DFT results

1. isolated neutral Li–V diatomic system, state: lowest found, energy reference: free atoms: scalar-relativistic r²SCAN (remark: not checked against measurements) interatomic potential at 0.07 Å 8781.7 eV, interatomic potential at 0.1 Å 5198.8 eV, interatomic potential at 0.125 Å 3667.3 eV, interatomic potential at 0.15 Å 2722.3 eV, interatomic potential at 0.2 Å 1639.4 eV, interatomic potential at 0.25 Å 1048.4 eV
2. gaseous HfCl3(OSiH3), name: trichloro(siloxo)hafnium: binary-encounter-Bethe (BEB) theory on Hartree-Fock orbitals with an ωB97M-V threshold (remark: not checked against measurements; Hartree-Fock's electronic state may differ from DFT's) Maxwellian-averaged ionization rate coefficient at an electron temperature of 2 eV 1.9e-16 m³/s, Maxwellian-averaged ionization rate coefficient at an electron temperature of 3 eV 2.3e-15 m³/s, Maxwellian-averaged ionization rate coefficient at an electron temperature of 5 eV 1.9e-14 m³/s, Maxwellian-averaged ionization rate coefficient at an electron temperature of 10 eV 1.1e-13 m³/s